Ruddlesden-Popper Sr2TiO4 with 2 Hf for Ti in 4 formula units, lowest arrangement found, stress-free, space group P21/c; DD-PBE0 on r2SCAN+rVV10 geometries (remark: not checked against measurements); theoretical energy band gap: 4.69 eV